r2SCAN+rVV10 run on α-cristobalite SiO2(101) surface with 4.9 single silanol groups per nm², band of the antisymmetric Si-Cl stretch of Cl bonded to Si (mixed with the skeletal bend at Si bonded to three Cl and O; 3 modes per cell) at the reacting site after the step Hf-O-H* + SiCl4 → Hf-O-SiCl3* + HCl (earlier: HfCl4 binds at O-H and loses Cl as HCl, then H2O replaces the grafted group's Cl with OH, releasing HCl (three times)), A_cell = 1.6 nm² (remark: such values missed their lab check in r2SCAN+rVV10; the product may have lower forms) finished: harmonic wavenumber (intensity-weighted mean) = 609 cm-1, harmonic wavenumber with D in place of H = 568 cm-1
r2SCAN+rVV10 run on HfO2(-111) (monoclinic, hydroxylated, terminal OH 2.3/nm², bridging OH 2.3/nm²), band of the C-H stretch of CH3 bonded to C (the lower in wavenumber of 2 such; one mode per cell) at the reacting site after the step O-H* + AlEt3 → O-AlEt2* + C2H6, A_cell = 1.3 nm² (remark: such values missed their lab check in r2SCAN+rVV10; the product may have lower forms) finished: harmonic wavenumber = 2930 cm-1, anharmonic wavenumber (Morse estimate) = 2797 cm-1, harmonic wavenumber with D in place of H = 2121 cm-1